First-principles data

lithium fluoride, (001) surface plane, 17.6 Å thick | LDA | ionization potential: 8.03 eV [experiment: LiF (Fm-3m): ionisation energy 12.3 eV (approximate; called work function, vacuum level to valence band top)]
BiSb₃Te₆, 2D sheet | LDA | ionization potential: 5.28 eV
zirconium dioxide (#137), (100) surface plane, 9.0 Å thick | HSE06@PBE | ionization potential: 6.27 eV
ScSbSe₂Te (#160), 2D sheet, 1 monolayer | LDA (remark: doubtful) | ionization potential: 6.22 eV